## GaGeS3 [P-31m]
PET-OMAD-S+D3(BJ) (machine-learned potential) results
heat of formation: -0.54 eV per atom

## ZrPt5Ag2 [I4/mmm]
hybrid DFT (HSE06) results
min. optical phonon freq. at Γ (imag. as negative): 81.47 cm^-1